We ran GGA-PBE on a (110)-oriented surface of C15 LaPt2 (#227) and found that its electron work function is 3.03 eV.
We ran PBEsol Born-Oppenheimer dynamics with relativistic knock-on kinematics on Cd knocked out of AlAs at −2.5% strain and found that its incident-electron energy threshold for knock-on damage is 280 keV.
We ran r²SCAN on hexagonal NNi3 (#182) and found that its theoretical density is 8.22 g/cm³, its energy above the lowest-energy combination of other phases is 31 meV per atom, its energy of cohesion is 4.66 eV/atom and its N(E_F) is 0.53 per eV per atom. Experimentally, NNi3 (hexagonal, P6322) has a density of 7.66 g/cm³.
When monoclinic LiO3P (#9) is calculated with r2SCAN+rVV10, the magnetization M is 0.00 μB per atom.
We ran VASP (r2SCAN) on +0.45% strained GaP with Cd at a concentration of 1×10¹⁷ cm⁻³ and found that its E_bind is 66.9 meV, its rms radius r_rms is 1.81 nm and its freeze-out temperature is 210 K.
When monoclinic CsLiO4Tl2 (#10) is calculated with r²SCAN, the magnetization M is 0.00 μB per atom.
We ran GGA-PBE on the (211) surface of ThTe (Pm-3m) and found that its electron work function is 2.99 eV.
We ran r²SCAN on the (10-1) surface of Ra2Pd2AgTl (Cm) and found that its E_surf is 0.38 J m⁻².